We ran r²SCAN on Cu3 Li3 Ni6 Si4 (F-43m) and found that its mean atomic volume is 11 Å^3/atom. When Nb4 O11 Tl2 (C2/m) is calculated with r2SCAN+rVV10, the ΔEf is -2.6 eV atom⁻¹. We ran r²SCAN on Mn1 Ni4 Th1 (F-43m) and found that its maximum on-site magnetic moment is 4.12 Bohr magnetons, its magnetization is 0.70 T, its spin polarization ratio at the Fermi energy (absolute value) is 38 % and its E(lowest non-FM order) − E(FM) is 86 meV per magnetic atom. We ran a learned potential, on slabs that it relaxed and DFT didn't on Bi2 Ga6 Ir8 K1 (P4/mmm) and found that its mean surface energy γ of the equilibrium morphology (slabs relaxed by ML force field, not by DFT) is 0.68 J/m2, its area fraction of the dominant facet family in the Wulff shape (MLIP-relaxed slabs, no DFT relaxation) is 70 %, its flatness of the equilibrium crystal shape from slabs relaxed with a machine-learning potential rather than DFT is 4.81, its equilibrium crystal shape (ECS) elongation from MLFF-relaxed slabs without DFT relaxation is 1 and its ECS sphericity from MLFF-relaxed slabs without DFT relaxation is 0.63.